Calculated properties

At the DFT-LDA level, Cu3Al5 (space group Pm) (-3.6% biaxial strain in the (001) plane, other dimensions held) shows an electronic density of states near the Fermi level (within about 0.2 eV) of 0.276 states/eV per atom.